DFT results

LDA run on A15 Ta₃Ge finished: formation energy = -0.20 eV per atom